TiSn₂SSe₅ [P3m1, No. 156] by PET-OMat-S (machine-learned potential) (remark: doubtful: it includes the strain energy of another functional's geometry) -> heat of formation -0.58 eV atom⁻¹
Pb₄SnSTe₄ [I4mm, No. 107] by r2SCAN+rVV10 -> heat of formation -0.46 eV atom⁻¹
ZrMoS₄ [C2/m, No. 12] by MS-PBEl (remark: doubtful: it includes the strain energy of another functional's geometry) -> heat of formation -0.89 eV atom⁻¹
MgCd3Se2Te2 [Cmm2] by DFT (PBEsol) -> heat of formation -0.59 eV atom⁻¹
ordered KAl₀.₅Ga₀.₅S₂ [C2, No. 5] by r2SCAN meta-GGA -> heat of formation -1.33 eV atom⁻¹
YGeTaO6 [P-31c] by SCAN+rVV10 -> heat of formation -3.00 eV atom⁻¹
B6AlPSb6 [Imm2] by r2SCAN meta-GGA -> heat of formation 0.20 eV atom⁻¹
MgCd2Sn2Te5 [R-3m] by DFT (PBEsol) -> heat of formation -0.38 eV atom⁻¹
Co₂NiGe₃ [P4/mmm, No. 123] by TM (remark: doubtful: it includes the strain energy of another functional's geometry) -> heat of formation -0.18 eV atom⁻¹
Hf2Cr3Si [P63/mmc] by MACE-MPA-0 (machine-learned potential) -> heat of formation -0.36 eV atom⁻¹
Ge3SnS2Se2 [Pmm2] by MACE-MPA-0 (machine-learned potential) -> heat of formation -0.25 eV atom⁻¹
Fe₃CuPtNi₇ [Pmmm, No. 47] by r2SCAN meta-GGA -> heat of formation -0.13 eV atom⁻¹